r²SCAN gives an extra Br atom in amorphous TiSi (mean over cells, without zero-point energy) (remark: not checked against measurements; a saddle's energy may be too low, if the glass itself settled; an unconverged hop may be higher; the chain of hops may not join up in DFT; for H in metallic glasses such barriers are mostly above the measured ones; a learned potential made the glass) a per-atom activation energy of the permeation coefficient with Br2 gas as the reference state of 3.45 eV.

HSE gives C on N's site next to P on Si's site in Si2N2O [Cmc21] (charge +1, spin 1/2, about C1 symmetry, nucleus: O with 2 Si at 1.62 to 1.63 Å, 2.82 Å from the atom with the most spin) a ¹⁷O A-tensor eigenvalue of smallest magnitude of -1.68 MHz, an intermediate-magnitude principal value of the ¹⁷O hyperfine tensor of -1.72 MHz, a ¹⁷O principal hyperfine coupling constant (largest in magnitude) of -12.4 MHz and a core spin-polarisation contribution to A_iso(¹⁷O) of 2.70 MHz.

LAK on r²SCAN geometries gives an O atom (bonded to 1 In and 2 Ga; 3.09 Å from the defect) at interstitial H (charge -1; as a hydroxyl; nearest metals Ga at 2.4 Å, Ga at 2.5 Å, Ga at 2.8 Å, In at 2.9 Å and In at 3.2 Å) in amorphous indium gallium oxide with an atomic In:Ga ratio of 1:2 (remark: such values missed their lab check; a learned potential made the glass; metals trap two of the electrons, and in HSE06 such forms are almost never as stable as charge +1; includes a lasting rearrangement of the glass) a ¹⁷O quadrupole coupling constant (C_Q) of 4.82 MHz.

GGA-PBEsol predicts that the band of the symmetric Al-O stretch of OH bonded to two Al and Ru (mixed with the Al-O stretch of O bonded to two Al and Ru; one mode per cell) at the reacting site after the step O-H* + RuCp2 → O-Ru(C5H5)* + CpH on hydroxyl-covered (0001) face of alpha-Al2O3 with 15.3 bridged OH groups/nm² (1.4 nm² cell) (remark: not checked against measurements; the product may have lower forms; less sure, as it couples to atoms that were held) has an absolute IR intensity A per cell (E-field perpendicular to the surface) of 59 km/mol.

r²SCAN ΔSCF on r²SCAN+rVV10 geometries gives a Ti atom (in C11H19O2Ti; bonded to 2 O and 5 C, and to O of the surface) of the adsorbed product of the step O-Ti(C5Me5)(OMe)2* + H2O → O-Ti(C5Me5)(OH)(OMe)* + MeOH (earlier: Ti(C5Me5)(OMe)3 binds at O-H and loses OMe as MeOH) on hydroxyl-covered anatase TiO2(001) with a terminal OH density of 4.7 × 10¹⁴ cm⁻² (coverage 0.78 per nm²) (remark: its lab check passed, but had no case like this; the real surface's full reconstruction is left out; the product may have lower forms; less sure for a transition metal in a compound) a Ti 2p3/2 BE shift from the substrate signal of -1.06 eV, an initial-state component of the Ti 2p3/2 binding energy shift with respect to the substrate line of -1.06 eV and a final-state contribution to the Ti 2p3/2 core-level shift relative to the substrate peak of 0.00 eV.

binary-encounter-Bethe (BEB) theory on G0W0 levels//ωB97X-D3(BJ) predicts that gaseous AlFBr2 (name: dibromofluoroaluminium) (remark: not checked against measurements) has a 12 eV total electron ionisation (EI) cross-section of 0.131 Å², a 15 eV total electron ionisation (EI) cross-section of 1.76 Å², a 20 eV total electron ionisation (EI) cross-section of 4.64 Å², a 30 eV total electron ionisation (EI) cross-section of 8.32 Å², a 50 eV total electron ionisation (EI) cross-section of 11.0 Å² and a 70 eV total electron ionisation (EI) cross-section of 11.4 Å².

r²SCAN gives ordered Si-for-Mo substitution (1 per 16 Mo sites) in molybdenum [Im-3m] (neutral Mo15Si cell of symmetry Pm-3m, in tension along [100], other stresses relaxed) a d(Mo–Mo) (most elongated Mo–Mo bond, tensile strain ε = 12.5%) of 3.522 Å and a d(Mo–Mo) (most elongated Mo–Mo bond, tensile strain ε = 15%) of 3.629 Å.

r²SCAN+rVV10 predicts that the etch step Cl2(g) → Cl (on a further Si) + Cl (on its neighbour Si), with the surface's Si-Si and Si-Si parted, and Si-H formed (the first reaction of Cl2 near the Si-Si back bond of (*Si)3SiH) on Si(111) with one H on each top Si atom (1.15 nm² cell) (remark: not checked against measurements) has a ΔE_ads before reaction (negative if bound) of -0.23 eV and a reaction energy from the separated reactants to the product of -1.04 eV.

ωB97X-D3(BJ) predicts that the ligand redistribution MoO2Cl2(g) + In(CH3)3(g) → MoO2(CH3)Cl(g) + In(CH3)2Cl(g) has an activation entropy on the singlet pathway, T = 298 K, p = 1 bar, separated-reactant reference of -185.7 J/(mol K) and a zero-point vibrational energy contribution to the TS enthalpy relative to the separated reactants, singlet path of 5.3 kJ/mol.

B2GP-PLYP-D3(BJ)//ωB97X-D3(BJ) gives the gas-phase dissociation Hf(OMe)4(OMe2) → Hf(OMe)3(OMe2) + OCH3 (remark: not checked against measurements) a BDE(0 K) of 5.22 eV.

LAK on r²SCAN geometries predicts that an O atom (bonded to 1 In and 2 Ga; 2.58 Å from the defect) at interstitial H (charge -1; as H on metal; nearest metals Ga at 1.7 Å, In at 1.9 Å, In at 2.9 Å, In at 3.2 Å and Ga at 3.6 Å) in amorphous In-Ga oxide (In:Ga = 2:1) (remark: such values missed their lab check; a learned potential made the glass; usually not the lowest form at this charge) has a ¹⁷O quadrupole coupling constant (C_Q) of 5.11 MHz.

r²SCAN with a full core hole gives an O atom (neighbours Ga at 1.84 Å (which has 4 O), Ga at 1.94 Å (6 O), Ga at 2.02 Å (6 O), Ga at 2.22 Å (5 O)) in amorphous Ga2O3 (defect-free, quenched sample 8, 1 eV broadening, energy scale calibrated to ZnO's measured peak) (remark: such values missed their lab check; a learned potential made the glass) a X-ray absorption onset E_onset at the O K edge (0.25 Mb criterion) of 533.11 eV, a center of mass of the O K-edge XAS spectrum between 528 and 548 eV of 539.20 eV, a photon energy of the 1st of 3 absorption maxima at the oxygen K edge of 535.5 eV, a hν at the 2nd of 3 O K-edge absorption maxima of 537.5 eV and an O K-edge absorption peak energy (3rd of 3 peaks) of 539.9 eV.